Simulation summary

Within rev-vdW-DF2, MoPt2Se6 [C2/m] is found to have a DOS within ~0.2 eV of E_F of 0.468 states/eV per atom, a spin polarization near the Fermi level of 4.31 % and a maximum spin magnetic moment on a single atom of 1.118 μB.

Within PBEsol+DMFT, LaCoSn₆ [P4/mmm] is found to have a maximum PM-phase persistent d-shell moment of 0.300 μB, a largest instantaneous d-electron local moment of 1.374 μB and a quasiparticle mass enhancement factor m*/m_b of 1.164.

1T-TiSe₂ (under a pressure of 4 GPa, starting symmetry P3̄c1) was studied in rev-vdW-DF2 (remark: doubtful), where its DOS within ~0.4 eV of E_F equals 0.330 states/eV per atom.

Within MACE-MPA-0 (machine-learned potential), NaSrHfNbO6 [P4/nmm] is found to have an energy relative to the ordered F4̄3m structure of 14.79 meV per atom.

CsFeSb [P4/nmm] was studied in DFT-PBEsol, where its ρ equals 4.743 g/cm^3, its mean NN distance equals 2.920 angstrom, its a-axis length equals 4.154 angstrom, its lattice constant c equals 12.60 angstrom and its ⟨d⟩ from the Fe site to its 4 NNs equals 2.550 angstrom.

FePd₃Au [Cmcm] was studied in HISS, where its calculated band gap equals 0.00 eV.

Sc₂Al [P6₃/mmc] was studied in WC, where its DOS within ~0.2 eV of E_F equals 1.326 states/eV per atom.

Within OFR2, Au₂Ge [Fm3̄m] is found to have an E_form of 0.11 eV/atom.

C₁₆H₁₀ZnN₄S₄ [C2] ((010) plane strained biaxially by +2%) was studied in DD-r2SCANH, where its calculated smallest direct gap equals 4.916 eV.

Within DFT-PBEsol, CaCu2SiSe3Te [Cm] (Cm order with 44% unlike pairs) is found to have an electron effective mass m* of 0.16 m_0.

Within mBEEF, CsBe₄As₃ [P4/mmm] (constrained to the CsBe₄P₃ lattice) is found to have a calculated band gap of 0.77 eV.

Within HSE06+D3, C₄H₁₂Br₄CuN₂ [C2/c] (at a pressure of 3 GPa) is found to have a maximum spin magnetic moment on a single atom of 0.544 μB.

ordered Sn₀.₅Ge₀.₅ [Pmma] was studied in mBEEF, where its calculated band gap equals 0.00 eV.

Ni2CuAl4 [I4/mmm] was studied in DFT-HSE06, where its DOS within ~0.2 eV of E_F equals 0.263 states/eV per atom.

Mg₂ScSbO₆ [R3] was studied in DD-PBE0, where its calculated smallest direct gap equals 6.482 eV.

Within DFT-PBEsol, CeCu2Al3 [P6/mmm] is found to have an E_form of -0.39 eV/atom.